| Compound | Case | Method | Remark | Result |
|---|---|---|---|---|
| N on O's site in amorphous InGaZnO4 | at an O site originally bonded to Ga at 1.93 Å, Zn at 1.95 Å, Ga at 1.97 Å, Fermi level at the conduction band minimum, against ½N2 and ½O2 | r²SCAN | a learned potential made the glass; not checked against measurements, and a related check on crystals missed; one site in one model | energy of formation for charge state -1 4.34 eV |
| an interstitial O2 molecule in amorphous In-Zn oxide (In:Zn = 1:3) | at a site beside a void where it rests at charge 0 as a triplet O2 molecule, with O bonded to no metal, and O bonded to Zn at 2.27 Å, Fermi level at the conduction band minimum, against O2 gas | r²SCAN | a learned potential made the glass; not checked against measurements, and a related check on crystals missed; without dispersion; one site in one model; includes a lasting rearrangement of the glass | energy of formation for charge state -2 0.26 eV |
| Al(C2H5)3Cl(ads) on NiAl(110) with Al/Ni termination | - | rev-vdW-DF2 | this method missed its lab check | E_form using solid Al and CH4, HCl and H2 gases as references 2.33 eV |
| CH3CHCHC(ads) on RhAl(110) with Al/Rh termination | - | optB88-vdW//rev-vdW-DF2 | the same calculation in rev-vdW-DF2 missed its lab check | reaction energy of formation from gaseous CH4 and gaseous H2 4.23 eV |
| Ti(NH2)I4(ads) on TiN(100) with N/Ti termination | - | rev-vdW-DF2 | this method missed its lab check | E_form using solid Ti and HI, NH3 and H2 gases as references -8.59 eV |
| interstitial oxygen in amorphous indium gallium zinc oxide (In:Ga:Zn = 4:2:3) | mean over sites, Fermi level at the conduction band minimum, against ½O2 | HISS | a learned potential made the glass; not checked against measurements, and a related check on crystals missed | energy of formation for charge state 0 0.81 eV; energy of formation for charge state -2 -1.55 eV |
| (O2)_i in amorphous In–Ga–Zn–O (In:Ga:Zn = 5:1:3) | at a site beside a void where it rests at charge 0 as a triplet O2 molecule, with O bonded to Zn at 2.47 Å, In at 2.64 Å, and O bonded to Zn at 2.40 Å, Fermi level at the conduction band minimum, against O2 gas | HSE | a learned potential made the glass; not checked against measurements, and a related check on crystals missed; without dispersion; one site in one model | energy of formation for charge state 0 1.86 eV; energy of formation for charge state -2 0.49 eV |
| SiClI adsorbed on Si-terminated TiSi(210) (axes b < c < a) | - | optB88-vdW//rev-vdW-DF2 | the same calculation in rev-vdW-DF2 missed its lab check | formation energy with HCl(g), SiH4(g), HI(g) and H2(g) as reference species -2.88 eV |
| H(ads) on Mo(321) predosed with Si to 16.2 atoms per nm² | 1.11 nm² cell | RPBE//rev-vdW-DF2 | the same calculation in rev-vdW-DF2 missed its lab check on clean surfaces | E_f [reference species: H2(g)] -0.08 eV; shift in adsorption energy vs. the clean surface (positive if weaker) 0.61 eV |
| SiClF on the Si-terminated C49-TiSi2(021) surface (a < c < b) | - | optB88-vdW//rev-vdW-DF2 | the same calculation in rev-vdW-DF2 missed its lab check | formation energy with HF(g), SiH4(g), HCl(g) and H2(g) as reference species -2.71 eV |
| ZrI2 adsorbed on Si-terminated ZrSi2(021) (axes c < a < b) | - | optB88-vdW//rev-vdW-DF2 | the same calculation in rev-vdW-DF2 missed its lab check | reaction energy of formation from solid zirconium, gaseous HI and gaseous H2 -4.74 eV |
| CH2OH(ads) on Al3Sc(111) with Al/Sc termination | - | rev-vdW-DF2 | this method missed its lab check | formation energy taking CH4(g), H2O(g) and H2(g) as reference states 0.85 eV |
| CH3C(C)CHC(CH3)CH2O adsorbate on Ru(0001) | - | RPBE//rev-vdW-DF2 | the same calculation in rev-vdW-DF2 missed its lab check | formation energy taking CH4(g), H2O(g) and H2(g) as reference states 7.89 eV |
| holes self-trapped as a peroxide in the +2 charge state in amorphous indium zinc oxide (In:Zn atomic ratio 2:1) | on atoms within a few Å of an O site at the top of the valence band, originally bonded to Zn at 1.91 Å, Zn at 2.13 Å, In at 2.14 Å, In at 2.18 Å, Fermi level at the conduction band minimum, against the perfect film | HSE | a learned potential made the glass; not checked against measurements, and a related check on crystals missed; one site in one model; includes a lasting rearrangement of the glass | energy of formation for charge state +2 1.90 eV |
| CuO(acac) adsorbed on Cu(111) | acac: acetylacetonate | r2SCAN+rVV10//rev-vdW-DF2 | the same calculation in rev-vdW-DF2 missed its lab check | E_form using solid Cu and CH4, H2O and H2 gases as references 5.96 eV |
| one N atom replacing one O atom in amorphous In-Ga oxide (In:Ga atomic ratio 3:1) | at an O site originally bonded to Ga at 1.93 Å, In at 2.14 Å, In at 2.16 Å, In at 2.27 Å, Fermi level at the conduction band minimum, against ½N2 and ½O2 | HSE | a learned potential made the glass; not checked against measurements, and a related check on crystals missed; one site in one model | energy of formation for charge state +1 4.91 eV; energy of formation for charge state -1 3.71 eV |